Calculated properties

When the (100) surface of AlNO4 [I-4] (6.9 Å film) is calculated with GGA-PBE, the conduction band minimum below the vacuum level is 4.6 eV.